Compound & Space group & Theory & Remark & Result \\
\hline
Sr$_3$Si$_4$ & #71 & r2SCAN meta-GGA & metallic, and in good metals electrons carry most of the heat & K/G 1.42; speed of sound (longitudinal) 5.41 km s⁻¹; sound velocity v$_T$ (shear mode) 3.26 km s⁻¹; average sound velocity 3.60 km s⁻¹; θ$_D$ 365 K; theoretical minimum κ$_L$ 0.77 W/(m·K) \\
CaLa5Ag6 & Cmmm & r2SCAN meta-GGA & - & DOS at E$_F$ 0.78 per eV per atom \\
Mg8Rh2Pd & C2/m & r2SCAN meta-GGA & - & unscreened plasma frequency 4.90 eV; RMS Fermi velocity 7.07 ×10⁵ m/s; ρ·λ 14.9 ×10⁻¹⁶ Ω m²; ω$_p$,min 4.62 eV; largest principal plasma frequency 5.07 eV; resistivity–mean free path product along the best axis 14.0 ×10⁻¹⁶ Ω m² \\
SrK$_2$P$_2$O$_6$ & #12 & r2SCAN meta-GGA & - & hole effective mass at 4° from the c axis 0.84 mₑ; hole effective mass along the b axis 2.2 mₑ; m$_h$* (4° from a*) 4.7 mₑ \\
EuMgCd & P-62m & r2SCAN meta-GGA & - & resistivity × MFP, worst axis 26.0 ×10⁻¹⁶ Ω m²; spin polarization of the current -28 % \\
InZr$_2$Y & #63 & r2SCAN meta-GGA & - & stiffness coefficient c$_{11}$ 75.3 GPa; stiffness coefficient c$_{12}$ 53.0 GPa; stiffness coefficient c$_{13}$ 69.1 GPa; stiffness coefficient c$_{22}$ 139 GPa; stiffness coefficient c$_{23}$ 39.0 GPa; stiffness coefficient c$_{33}$ 98.1 GPa \\
SrAsP$_2$ & #12 & r2SCAN meta-GGA & - & avg. Bader charge (Sr) 1.46 e; avg. Bader charge (As) -0.06 e; avg. Bader charge (P) -0.70 e \\
OsKONBr$_5$ & #2 & r2SCAN+rVV10 & - & volume 29 A^3/atom \\